Simulation summary

With N12, we obtain for substitutional chlorine on the carbon site (ClC) (site 3 of 3) in Ti4Cr2C3N3 (P3m1) (1 in 12) a density of states within about 0.4 eV of the Fermi energy of 0.410 states/eV per atom, a degree of spin polarisation around E_F of 7.15 %, a net spin magnetization integrated over the cell of 12.7 μB and a largest on-site spin moment of 2.194 μB.

With TASK, we obtain for Ti5Nb3C2N6 (Pm) a density of states within about 0.4 eV of the Fermi energy of 0.364 states/eV per atom.

With mBEEF, we obtain for a neutral vacant selenium site (VSe) (site 3 of 7) in NbW3Se7Te (P3m1) (48-atom cell) a density of states within about 0.4 eV of the Fermi energy of 0.327 states/eV per atom.

Calculations on As substituting for Ge in SrRu2Ge2 (I4/mmm) (1 in 10) with DFT-LDA yield a density of states within about 0.4 eV of the Fermi energy of 0.509 states/eV per atom.

Calculations on ZrN (I4/mmm) (under +1.6% of biaxial strain in the (001) plane) with r2SCAN meta-GGA yield a density of states within about 0.4 eV of the Fermi energy of 0.318 states/eV per atom.

With vdW-DF, we obtain for substitutional gold on the germanium site (AuGe) in Y5Ge3 (P63/mcm) (1 in 12) a density of states within about 0.4 eV of the Fermi energy of 0.695 states/eV per atom.

With r2SCAN meta-GGA, we obtain for a neutral H interstitial in MnRh6Pt (Pmmm) (32-atom cell) a density of states within about 0.4 eV of the Fermi energy of 1.234 states/eV per atom, a degree of spin polarisation around E_F of -0.11 %, a net spin magnetization integrated over the cell of 0.840 μB and a largest on-site spin moment of 3.845 μB.

Calculations on Pt5Ni3Cu8 (C2/m) with HSE06 hybrid DFT yield a density of states within about 0.4 eV of the Fermi energy of 0.361 states/eV per atom.

Calculations on substitutional lutetium on the tantalum site (LuTa) in Ta2Si (I4/mcm) (1 in 16) with DFT (PBEsol) yield a density of states within about 0.4 eV of the Fermi energy of 0.585 states/eV per atom.

Calculations on Pd substituting for Ag in LaY4Ag (P4/mmm) (1 in 4) with r2SCAN meta-GGA yield a density of states within about 0.4 eV of the Fermi energy of 1.369 states/eV per atom.

With DFT (PBEsol), we obtain for NbWMo2Co12 (Imm2) a density of states within about 0.4 eV of the Fermi energy of 0.901 states/eV per atom, a degree of spin polarisation around E_F of -2.45 % and a largest on-site spin moment of 0.240 μB.

With r2SCAN+D3(BJ), we obtain for a neutral niobium-on-tungsten antisite (NbW) (site 3 of 3) in NbW3S5Se3 (P3m1) (36-atom cell) a density of states within about 0.4 eV of the Fermi energy of 0.291 states/eV per atom.

Calculations on WRh3Al2 (P4/mmm) with r2SCAN+SOC yield a density of states within about 0.4 eV of the Fermi energy of 0.359 states/eV per atom.

With r2SCAN+SOC, we obtain for substitutional strontium on the calcium site (SrCa) in Ca2PtNi3 (R-3m) (1 in 8) a density of states within about 0.4 eV of the Fermi energy of 0.736 states/eV per atom.

Calculations on Sc3RuAl3Sn2 (P-62m) with DFT (PBEsol) yield a density of states within about 0.4 eV of the Fermi energy of 0.361 states/eV per atom.

Calculations on a neutral vacant silicon site (VSi) (site 1 of 8) in Sn3Ge3Si8 (P1) (42-atom cell) with vdW-DF-cx yield a density of states within about 0.4 eV of the Fermi energy of 0.157 states/eV per atom.